Calculated properties

r2SCAN gives Cu2PdH2 (space group I4/mmm, no. 139) an atomic volume of 9 Å3/atom.